Computed values

Task: estimate the PBEsol on HSE06 geometries result for C on O's site next to Lu on Hf's site in monoclinic HfO2 (P21/c) (charge 0, spin 1/2, on the O site with 3 Hf at a mean 2.08 Å, about C1 symmetry, nucleus: Hf with 6 O at 2.07 to 2.27 Å and 1 C at 2.22 Å, 2.22 Å from the atom with the most spin).
Answer: net spin within the atom's Voronoi cell 0.020 electrons

Q: What does r2SCAN on HSE06 geometries give for a chlorine–fluorine defect pair (Cl$_\text{C}$–F$_\text{i}$) in 4H-CSi (4H polytype, charge -1, spin 1/2, on the hexagonal site of C, about C1 symmetry, nucleus: C with 4 Si at 1.84 to 1.89 Å, 1.84 Å from the atom with the most spin)?
A: The net spin within the atom's Voronoi cell is 0.028 electrons.